When FrK2TaPo4 (#121) is calculated with r²SCAN+rVV10, the nearest neighbours (Ta–Po) is 2.71 Å, the nearest neighbours (K–Po) is 3.53 Å and the nearest neighbours (Fr–Po) is 3.85 Å.
We ran r²SCAN+rVV10 on Sr2HfSe4 (#55) and found that its nearest neighbours (Hf–Se) is 2.63 Å and its nearest neighbours (Sr–Se) is 3.02 Å.
We ran r²SCAN+rVV10 on La3BiPO (#11) and found that its nearest neighbours (La–O) is 2.34 Å, its nearest neighbours (La–P) is 2.92 Å and its nearest neighbours (La–Bi) is 3.30 Å.
When LaCrAl4 (Pmma) is calculated with r²SCAN, the nearest neighbours (Cr–Al) is 2.45 Å and the nearest neighbours (La–Cr) is 2.95 Å.
When Ba8Zn (#69) is calculated with r²SCAN, the nearest neighbours (Ba–Zn) is 3.54 Å and the nearest neighbours (Ba–Ba) is 3.81 Å.
When Na2ScBr5 (Cmcm) is calculated with r²SCAN+rVV10, the nearest neighbours (Sc–Br) is 2.55 Å and the nearest neighbours (Na–Br) is 2.83 Å.
When Sr2LaZn9 (R-3m) is calculated with r²SCAN, the nearest neighbours (Zn–Zn) is 2.61 Å, the nearest neighbours (La–Zn) is 3.23 Å and the nearest neighbours (Sr–Zn) is 3.27 Å.
When Na2Ge(OH)6 (#148) is calculated with r²SCAN+rVV10, the nearest neighbours (O–H) is 0.97 Å, the nearest neighbours (Ge–O) is 1.90 Å and the nearest neighbours (Na–O) is 2.38 Å.
When CuAsTeO6 (#163) is calculated with r²SCAN, the nearest neighbours (As–O) is 1.86 Å, the nearest neighbours (Te–O) is 1.96 Å and the nearest neighbours (Cu–O) is 2.24 Å.
We ran r²SCAN on Y3SnS2 (#71) and found that its nearest neighbours (Y–S) is 2.82 Å and its nearest neighbours (Y–Sn) is 2.91 Å.
We ran r²SCAN on ScMg15 (#187) and found that its nearest neighbours (Mg–Mg) is 3.14 Å and its nearest neighbours (Sc–Mg) is 3.15 Å.
When V3Mo2Rh (#123) is calculated with r²SCAN, the nearest neighbours (V–Mo) is 2.59 Å and the nearest neighbours (V–Rh) is 2.66 Å.